Calculated properties

KBa₂PO [P4/mmm] was studied in r2SCAN, where its hole effective mass (harmonic mean over directions) equals 0.245 m0.
W₂STe₂Se [Cm] was studied in optB88-vdW (remark: doubtful), where its hole effective mass (harmonic mean over directions) equals 1.054 m0.
BaPdO₃ [C2/m] was studied in OFR2 (remark: doubtful), where its hole effective mass (harmonic mean over directions) equals 2.347 m0.
Within AM05, CdZnSi₂P₄ [I4̄] is found to have a hole effective mass (harmonic mean over directions) of 0.339 m0.
CdHg₂MgTe₄ [I4̄] was studied in PBEsol, where its hole effective mass (harmonic mean over directions) equals 0.097 m0, its modulus of rigidity (Hill average) equals 13.29 GPa, its isotropic Young's modulus in the Voigt–Reuss–Hill (VRH) scheme equals 35.90 GPa, its C11 equals 50.31 GPa and its C12 equals 34.70 GPa.
Within HLE17, Rb2NaAlH6 [Fm-3m] is found to have a hole effective mass (harmonic mean over directions) of 1.446 m0.
Within r2SCAN, Al₂Ge₂O₇ [C2/m] (remark: doubtful) is found to have a hole effective mass (harmonic mean over directions) of 1.770 m0.
MgZn₂AsClI₂ [Pm] was studied in GLLB-SC (remark: doubtful), where its hole effective mass (harmonic mean over directions) equals 0.400 m0.
Within SG4, Cd₃Zn₂SeTe₄ [I4̄m2] is found to have a hole effective mass (harmonic mean over directions) of 0.161 m0, a modulus of rigidity (Hill average) of 16.33 GPa, an isotropic Young's modulus in the Voigt–Reuss–Hill (VRH) scheme of 43.85 GPa, a C11 of 72.67 GPa and a C12 of 27.20 GPa.
Within rVV10, La₂CCl₂ [P3̄m1] is found to have a hole effective mass (harmonic mean over directions) of 2.074 m0, a modulus of rigidity (Hill average) of 18.64 GPa, an isotropic Young's modulus in the Voigt–Reuss–Hill (VRH) scheme of 47.85 GPa, a C11 of 91.81 GPa and a C12 of 37.47 GPa.
Ba₃ZrSnPbO₉ [P3m1] was studied in HSE06 (remark: doubtful), where its hole effective mass (harmonic mean over directions) equals 1.161 m0.
Na3Ca3AsSb2 [P-62m] was studied in rVV10, where its hole effective mass (harmonic mean over directions) equals 0.258 m0, its modulus of rigidity (Hill average) equals 24.51 GPa, its isotropic Young's modulus in the Voigt–Reuss–Hill (VRH) scheme equals 59.50 GPa, its C11 equals 64.64 GPa and its C12 equals 18.29 GPa.
Within r2SCAN+D3(BJ)-ATM, LaAgOSe [P4/nmm] is found to have a hole effective mass (harmonic mean over directions) of 0.529 m0.
half-Heusler ZrCoAs was studied in r2SCAN, where its hole effective mass (harmonic mean over directions) equals 1.180 m0.
TlIn₃H₄Te₄ [P1] was studied in rVV10, where its hole effective mass (harmonic mean over directions) equals 2.293 m0, its modulus of rigidity (Hill average) equals 7.31 GPa, its isotropic Young's modulus in the Voigt–Reuss–Hill (VRH) scheme equals 18.20 GPa and its isotropic Poisson ratio (VRH) equals 0.244.
Within PBEsol+D3(BJ), CsSbSTe [R3m] is found to have a hole effective mass (harmonic mean over directions) of 0.554 m0.
Within LDA, La₄C₄SO₃ [Cm] (remark: doubtful) is found to have a hole effective mass (harmonic mean over directions) of 1.758 m0.
CsTlI₂ [R3m] was studied in LDA (remark: doubtful), where its hole effective mass (harmonic mean over directions) equals 1.183 m0.
Within r2SCAN+D3(BJ)-ATM, RbLi₂InBr₆ [R3̄] is found to have a hole effective mass (harmonic mean over directions) of 1.292 m0 and a maximum phonon frequency at Γ (simulation cell) of 278.8 cm^-1.
Within optB88-vdW, NaLiSrBr₄ [Cm] is found to have a hole effective mass (harmonic mean over directions) of 1.671 m0 and a maximum phonon frequency at Γ (simulation cell) of 261.8 cm^-1.
CdAlSbSe [R3m] was studied in MGGAC, where its hole effective mass (harmonic mean over directions) equals 0.291 m0.
Al₃GaS₄Te₂ [Cm] was studied in r2SCAN, where its hole effective mass (harmonic mean over directions) equals 1.728 m0, its maximum phonon frequency at Γ (simulation cell) equals 464.8 cm^-1 and its excess enthalpy over a mechanical mixture of I41md Ga₂S₂Te and I41md Al₂S₂Te equals 0.400 meV/atom.
Within HSE06, Mg3BeS4 [R-3m] (remark: doubtful) is found to have a hole effective mass (harmonic mean over directions) of 0.610 m0.
MgLa₂SiO₆ [R3̄] was studied in r2SCAN, where its hole effective mass (harmonic mean over directions) equals 1.788 m0.
Within PBEsol, KLi₂F₃ [I4/mmm] (remark: doubtful) is found to have a hole effective mass (harmonic mean over directions) of 2.060 m0.
VN₂F₄ [P1̄] was studied in r2SCAN+D3(BJ) (remark: doubtful), where its hole effective mass (harmonic mean over directions) equals 6.983 m0.
Within r2SCAN, Hf₂Nb₅VS₁₂ [P1] (remark: doubtful) is found to have a hole effective mass (harmonic mean over directions) of 6.477 m0.
Within MGGAC, Ba₃La₄O₉ [R3] (remark: doubtful) is found to have a hole effective mass (harmonic mean over directions) of 2.103 m0.
TiAs2O6F2 [P-3m1] was studied in PBEsol (remark: doubtful), where its hole effective mass (harmonic mean over directions) equals 1.987 m0.
MnZnS₂ [P4̄m2] was studied in r2SCAN+rVV10, where its hole effective mass (harmonic mean over directions) equals 1.643 m0, its maximum phonon frequency at Γ (simulation cell) equals 311.2 cm^-1 and its largest atomic spin magnetic moment equals 4.186 μ_B.
Li2LuAlO4 [I-42m] was studied in PBEsol (remark: doubtful), where its hole effective mass (harmonic mean over directions) equals 2.377 m0.
Within PBEsol, LiKSSe4 [I-4] (remark: doubtful) is found to have a hole effective mass (harmonic mean over directions) of 1.088 m0.